Computed values

Within rVV10, Cl substituting for S (site 2 of 5) in Hf2Sn2S5Se3 (Pm) (1 in 10) is found to have a substitution energy of -0.2 eV.
A Br_S center (next to 1 Ge) in Ag2GeS3 (Cmc2_1) (on 1 of 24 sublattice sites) was studied in r²SCAN (remark: doubtful: a missing or small moment may come from starting with too little spin, or none), where its substitution energy equals 0.5 eV.
A Bi_As center in cubic boron arsenide (F-43m) (on 1 of 27 sublattice sites) was studied in LDA (remark: doubtful: it includes the strain energy of another functional's geometry), where its substitution energy equals 2.4 eV.
Within HSE06, an O_P center (next to 4 Cu and 3 Zr) in Zr2Cu2P3 (P-1) (on 1 of 12 sublattice sites) is found to have a substitution energy of -1.2 eV.